First-principles data

When the gas-phase ligand exchange Co(EtCp)2 + AlH3 → CoH(EtCp) + AlH2(EtCp) is calculated with ωB97X-D3(BJ), the r(Co–H) for the bond formed in the first product is 1.58 Å, the Co–H Mayer bond order in the first product (new bond) is 0.97, the Hirshfeld charge q(Co) in the first product is 0.25 e, the d(Al–C) of the new bond in the second product is 2.22 Å, the Mayer bond order between the newly bonded Al and C atoms in the second product is 1.87 and the charge on the aluminum centre in the second product by Hirshfeld partitioning is 0.39 e.